Calculated properties

| formula | space group | method | result |
|---|---|---|---|
| Ni<sub>2</sub>Li<sub>6</sub>O<sub>7</sub> | #2 | r²SCAN | r²SCAN energy gap without spin-orbit interaction 0.86 eV |
| TlCuHfS3 | Cmcm | r²SCAN | C44 13.4 GPa; C55 35.2 GPa; C66 22.0 GPa |
| Sn<sub>3</sub>ZnBa<sub>3</sub> | #12 | r²SCAN | C11 58.1 GPa; C12 21.3 GPa; C13 14.4 GPa; C22 56.6 GPa; C23 18.0 GPa; C33 70.4 GPa |
| TlSeO<sub>4</sub> | #148 | r²SCAN shifted to the HSE06 gap | absorption threshold for vertical transitions at α = 1 μm⁻¹ 4.08 eV; theoretical blueshift of the absorption onset from the bandgap 0.94 eV; absorption threshold for vertical transitions at α = 10 μm⁻¹ 4.27 eV; direct optical absorption coefficient α at λ = 589 nm 0.00 per μm; ideal solar cell efficiency η (thickness L = 0.5 μm, direct absorption) 0.0 % |
| Na2UNp2S6 | C2/m | r²SCAN+rVV10 | U magnetic moment 2.07 μ_B; Np magnetic moment 3.56 μ_B |
| Al<sub>7</sub>Cu<sub>2</sub>Y<sub>3</sub> | #166 | r²SCAN | EFG V<sub>zz</sub> (Cu) -0.59 ×10²¹ V/m²; Cu-site field-gradient asymmetry parameter 0.00; Cu quadrupolar coupling magnitude 3.16 MHz; Cu NQR frequency ν<sub>NQR</sub> (highest line) 1.58 MHz |
| PuAcK<sub>2</sub>Se<sub>4</sub> | #10 | r²SCAN+rVV10 | Pu magnetic moment 4.85 μ_B |
| Zr<sub>4</sub>Sc<sub>5</sub>N<sub>10</sub> | #12 | r²SCAN | Sc 3d partial density of states at the Fermi level per eV per Sc atom 0.16; Zr 4d partial density of states at the Fermi level per eV per Zr atom 0.25; N 2p partial density of states at the Fermi level per eV per N atom 0.043 |
| tetragonal WNiSr<sub>2</sub>O<sub>6</sub> | - | r²SCAN+U | ΔH<sub>f</sub> -2.6 eV atom⁻¹ |
| Zr<sub>2</sub>N<sub>2</sub>Se | #194 | r²SCAN | energy separation between the two highest valence bands 0.14 eV |
| MgFe3Rh4 | Pmmm | r²SCAN | ΔH<sub>f</sub> -0.3 eV atom⁻¹ |
| C<sub>18</sub>H<sub>16</sub>BrFO<sub>2</sub> | #1 | r²SCAN+rVV10 shifted to the HSE06 gap | absorption threshold for vertical transitions at α = 1 μm⁻¹ 4.92 eV; theoretical blueshift of the absorption onset from the bandgap 0.06 eV; absorption threshold for vertical transitions at α = 10 μm⁻¹ 4.97 eV; direct optical absorption coefficient α at λ = 589 nm 0.00 per μm; ideal solar cell efficiency η (thickness L = 0.5 μm, direct absorption) 0.0 % |